{"compound": "Si dangling bond with three C back bonds near the interface of SiO₂ on 4H-SiC{0001} polar faces", "system": "0.8 Å into the 4H-SiC from interface 1, the Si face, (0001), of 4H-SiC against SiO2, total charge 0, reaction: Si-F → bare Si + F in a nearby bond", "method": "HISS + transition-state theory with a kT/h prefactor", "remark": "one path at one site in one model; the bonds that change differ from those named; not checked against measurements", "log10 of the forward rate in s⁻¹ at 125 °C": -13.7, "log10 of the forward rate in s⁻¹ at 400 °C": -2.6, "decimal log of the backward reaction rate in 1/s at 125 °C": 8.7, "decimal log of the backward reaction rate in 1/s at 400 °C": 10.7}